Q: What does r2SCAN meta-GGA give for IrCo5Ag2 (Amm2) (+1% uniaxial strain along [001], other dimensions held)?
A: The density of states within about 0.2 eV of the Fermi level is 0.705 states/eV per atom, the spin polarisation near the Fermi level is -64.86 %, the largest spin moment on one atom is 2.118 μB, the energy relative to the unstrained cell is 1.014 meV/atom and the uniaxial stress, positive in tension is 2.372 GPa.

Task: estimate the r2SCAN meta-GGA result for cubic DyLi₂Pb (Fm-3m) (cell parameters taken from DyPd₂Pb).
Answer: density of states within about 0.2 eV of the Fermi level 1.877 states/eV per atom, mean Fermi velocity 0.699 10⁵ m/s, spin polarisation near the Fermi level -84.47 % and largest spin moment on one atom 4.362 μB

Q: What does r2SCAN+rVV10 give for orthorhombic RuCoNiSi₆ (Imm2)?
A: The density of states within about 0.2 eV of the Fermi level is 0.310 states/eV per atom.

Task: estimate the DFT (PBEsol) result for TiNbNi2Cd2 (P-3m1).
Answer: density of states within about 0.2 eV of the Fermi level 0.522 states/eV per atom

Task: estimate the DFT (PBEsol) result for tetragonal Au₃Al (I4/mmm) (cell parameters taken from Pd₃Al).
Answer: density of states within about 0.2 eV of the Fermi level 0.274 states/eV per atom and mean Fermi velocity 11.99 10⁵ m/s

Task: estimate the TM result for trigonal In₄NPBi₂ (P3m1) (pressurized to 4 GPa) (remark: doubtful).
Answer: density of states within about 0.2 eV of the Fermi level 0.419 states/eV per atom

Task: estimate the r2SCAN+rVV10 result for rhombohedral Pb₂Se₃ (R-3c) (-1% equibiaxial strain in (0001)).
Answer: density of states within about 0.2 eV of the Fermi level 0.802 states/eV per atom, energy relative to the unstrained cell 0.894 meV/atom and mean in-plane stress, positive in tension -0.448 GPa

Q: What does r2SCAN meta-GGA give for tetragonal V₇Pd (I4/mmm)?
A: The density of states within about 0.2 eV of the Fermi level is 0.829 states/eV per atom.

Task: estimate the MS-B86bl result for Pd7PbP2 (I4/mmm) (+2.4% biaxial strain in the (001) plane, other dimensions held) (remark: doubtful).
Answer: density of states within about 0.2 eV of the Fermi level 0.478 states/eV per atom

Task: estimate the r2SCAN meta-GGA result for hexagonal Hf₃Ti₃CoSeS (P-6) (+0.8% equibiaxial strain in (0001)).
Answer: density of states within about 0.2 eV of the Fermi level 0.548 states/eV per atom, energy relative to the unstrained cell 1.761 meV/atom and mean in-plane stress, positive in tension 1.899 GPa

Task: estimate the DFT (PBEsol) result for tetragonal La₂Rh₄CuBi₃ (P-4m2).
Answer: density of states within about 0.2 eV of the Fermi level 0.577 states/eV per atom, shear modulus (Hill average) 22.09 GPa, Young's modulus (Hill average) 62.30 GPa, elastic constant C11 145.8 GPa, elastic constant C12 81.99 GPa and elastic constant C13 114.0 GPa

Task: estimate the r2SCAN meta-GGA result for orthorhombic AuZnGa₂ (Cmcm).
Answer: density of states within about 0.2 eV of the Fermi level 0.253 states/eV per atom

Task: estimate the AM05 result for tetragonal Pb₂CuO₂ClBr (I4mm).
Answer: density of states within about 0.2 eV of the Fermi level 0.190 states/eV per atom

Q: What does AM05 give for cubic Rh₂MnGa (Fm-3m) (cell parameters taken from Co₂MnGa)?
A: The density of states within about 0.2 eV of the Fermi level is 0.458 states/eV per atom, the mean Fermi velocity is 2.406 10⁵ m/s, the spin polarisation near the Fermi level is 90.42 % and the largest spin moment on one atom is 3.112 μB.

Task: estimate the vdW-DF3-opt2 result for tetragonal Ir₅GaAl₄ (P4/mmm) (under +4.5% shear between [110] and [001]).
Answer: density of states within about 0.2 eV of the Fermi level 0.306 states/eV per atom

Q: What does r2SCAN+rVV10 give for orthorhombic titanium ditelluride (Cmce)?
A: The density of states within about 0.2 eV of the Fermi level is 0.426 states/eV per atom.

Q: What does DFT (PBEsol) give for Ca2LaPt2PdGe3 (Amm2) (on the lattice of Ca2LaPt2PdSn3)?
A: The density of states within about 0.2 eV of the Fermi level is 0.548 states/eV per atom, the shear modulus (Hill average) is 17.54 GPa, the Young's modulus (Hill average) is 46.56 GPa, the Poisson's ratio (Hill average) is 0.327, the longitudinal speed of sound in a polycrystal is 2.961 km/s and the transverse speed of sound in a polycrystal is 1.501 km/s.

Q: What does SG4 give for β-tin (ε_[001] = +1.2%, uniaxial)?
A: The density of states within about 0.2 eV of the Fermi level is 0.460 states/eV per atom, the mean Fermi velocity is 12.87 10⁵ m/s, the energy relative to the unstrained cell is 0.717 meV/atom and the uniaxial stress, positive in tension is 0.868 GPa.

Q: What does HSE06 hybrid DFT give for tetragonal Ca₂Au₄GaGe₃ (P-4m2) (pressurized to 2 GPa) (remark: doubtful: the average over energy may be far from the value at the Fermi level itself, and can even change the other way)?
A: The density of states within about 0.2 eV of the Fermi level is 0.306 states/eV per atom.

Q: What does r2SCAN-L give for tetragonal Mg₄RuCu₃ (P4/mmm)?
A: The density of states within about 0.2 eV of the Fermi level is 0.359 states/eV per atom.

Task: estimate the r2SCAN+SOC result for hexagonal uranium arsenide (P6₃/mmc) (wurtzite starting geometry).
Answer: density of states within about 0.2 eV of the Fermi level 0.504 states/eV per atom, largest spin moment on one atom 2.547 μB and largest orbital moment on one atom, in size 1.116 μB
Experiment gives UAs (phase not stated) an ordered moment of 1.89 μB (for U, 78 K, neutron diffraction).

Task: estimate the rSCAN result for cubic CrCo₃S₄ (P-43m) (remark: doubtful: the average over energy may be far from the value at the Fermi level itself, and can even change the other way).
Answer: density of states within about 0.2 eV of the Fermi level 0.817 states/eV per atom

Task: estimate the OFR2 result for rhombohedral TiGaF₆ (R-3).
Answer: density of states within about 0.2 eV of the Fermi level 0.632 states/eV per atom, spin polarisation near the Fermi level 100 % and largest spin moment on one atom 0.895 μB

Q: What does LDA (VWN) give for cubic GaCdBi₂ (Fm-3m) (remark: doubtful)?
A: The density of states within about 0.2 eV of the Fermi level is 0.483 states/eV per atom and the mean Fermi velocity is 9.666 10⁵ m/s.

Task: estimate the HSE06 hybrid DFT result for orthorhombic Ni₃Rh₃Al₂ (Pmmm) (cell parameters taken from Pt₃Rh₃Al₂).
Answer: density of states within about 0.2 eV of the Fermi level 0.365 states/eV per atom, spin polarisation near the Fermi level -10.52 % and largest spin moment on one atom 0.996 μB

Q: What does r2SCAN meta-GGA give for cubic Hf₃NbN (Pm-3m)?
A: The density of states within about 0.2 eV of the Fermi level is 0.511 states/eV per atom, the shear modulus (Hill average) is 97.85 GPa, the Young's modulus (Hill average) is 247.3 GPa, the elastic constant C11 is 274.6 GPa, the elastic constant C12 is 124.5 GPa and the elastic constant C44 is 116.9 GPa.

Task: estimate the r2SCAN+rVV10 result for V5Pd (P4/mmm) (+1.6% biaxial strain in the (001) plane).
Answer: density of states within about 0.2 eV of the Fermi level 1.043 states/eV per atom

Task: estimate the r2SCAN+D3(BJ) result for tetragonal Nb₃Mo₂Ru₅ (P4/mmm).
Answer: density of states within about 0.2 eV of the Fermi level 1.055 states/eV per atom

Task: estimate the r2SCAN meta-GGA result for Co5Ni (Cmmm).
Answer: density of states within about 0.2 eV of the Fermi level 0.836 states/eV per atom, spin polarisation near the Fermi level -68.72 % and largest spin moment on one atom 1.976 μB

Q: What does N12 give for Sb3Te2S2 (C2/m)?
A: The density of states within about 0.2 eV of the Fermi level is 0.435 states/eV per atom.

Task: estimate the optPBE-vdW result for hexagonal Ba₂AuCuP₂ (P-6m2) (pressurized to 6 GPa).
Answer: density of states within about 0.2 eV of the Fermi level 0.131 states/eV per atom

Q: What does HSE06 hybrid DFT give for Rh2RuAl4 (R3m) (remark: doubtful: the average over energy may be far from the value at the Fermi level itself, and can even change the other way)?
A: The density of states within about 0.2 eV of the Fermi level is 0.460 states/eV per atom.